At the r2SCAN level, Cl6SnTl2 (Fm-3m, #225) (temperature: 600, doping: 21) shows a hole conductivity effective mass at p = 10²¹ cm⁻³ and 600 K of 2.01 m0, a complexity factor Nv*K* for p-type doping of 10²¹ carriers/cm³ at 600 K of 4.4 and a doping-optimized p-type power factor along the most favorable axis at 600 K for a 10 fs scattering time of 63.9 μW/(cm K²).